First-principles data

Calculations on cubic ReFe15 in Pm-3m with r2SCAN meta-GGA yield a mass per unit volume of 9.09 g/cm^3, a formation energy with respect to competing phases of 27 meV atom⁻¹, an energy of cohesion of 4.82 eV atom⁻¹ and an electronic density of states at the Fermi level N(EF) of 0.69 per eV per atom.

With r2SCAN meta-GGA, we obtain for tetragonal Ti4ZnGa5 in P4/m a cell volume per atom of 15.3 Å³ per atom.

Calculations on monoclinic Ba3CaN2F2 in Cm with r2SCAN meta-GGA yield a cell volume per atom of 20.8 Å³ per atom.

Calculations on tetragonal Cd4Te2SeS in I-4 with r2SCAN meta-GGA yield a net magnetization of 0.00 μB per atom.

Calculations on hexagonal Ge2Sb2Te5 with r2SCAN+D4 yield a net magnetization of 0.00 μB per atom.

Calculations on trigonal SrZn2N2(20-21) in P-3m1 with r2SCAN meta-GGA yield a surface formation energy of 0.84 J/m^2.

With r2SCAN meta-GGA, we obtain for Ca2CoRu3Ge4 in P-4m2 an E_f of -0.50 eV atom⁻¹.

With an optimally tuned hybrid (PBE-based), we obtain for tetragonal Ag2InGaTe4 in I-4 a tuned short-range exact-exchange admixture of 30.5 % and a ⟨r²⟩ − ⟨r⟩² of the Wannier function used for tuning of 3.31 Å².

With r2SCAN meta-GGA, we obtain for tetragonal LiFe4Ni15 in P4/mmm a magnetization μ_0M (r2SCAN) of 1.22 T, a magnetic anisotropy field μ₀H_K calculated self-consistently with r²SCAN of -0.4 T, an upper bound on (BH)_max from self-consistent r2SCAN of 0 kJ/m³ and a self-consistent r2SCAN magnetic hardness parameter of 0.00.

With HSE06 hybrid DFT, we obtain for trigonal MnPt2Se6 in P-31m a calculated bandgap energy of 0.46 eV.

With r2SCAN meta-GGA, we obtain for tetragonal Mg3In5 in I4/mmm an E_f of -0.10 eV atom⁻¹.

Calculations on monoclinic Y2PtZn in P21/m with r2SCAN meta-GGA yield a mass per unit volume of 8.04 g/cm^3, a formation energy with respect to competing phases of -2 meV atom⁻¹, an energy of cohesion of 4.73 eV atom⁻¹ and an electronic density of states at the Fermi level N(EF) of 0.74 per eV per atom.

Calculations on rhombohedral Tb3ThC2 in R-3m with optB86b-vdW yield an E_f of -0.30 eV atom⁻¹.

With r2SCAN+rVV10, we obtain for rhombohedral Bi8S3(01-15) in R-3m a workfunction of 4.08 eV.

With r2SCAN meta-GGA, we obtain for tetragonal PtCrO4 in I41md a compression modulus of 253 GPa.

Calculations on triclinic Cu7Mn11O24 in P1 with r2SCAN+U yield a net magnetization of 0.86 μB per atom.